[HSE06] B2 PdCu (space group Pm3̄m, #221): density of states within about 0.2 eV of the Fermi level = 0.196 states/eV per atom, mean Fermi velocity = 10.38 10⁵ m/s
[r2SCAN] RuPt (space group P4/mmm, #123), under +5.4% shear between [100] and [001]: density of states within about 0.2 eV of the Fermi level = 1.342 states/eV per atom, mean Fermi velocity = 4.804 10⁵ m/s, energy relative to the unstrained cell = 28.27 meV/atom, shear stress = 11.32 GPa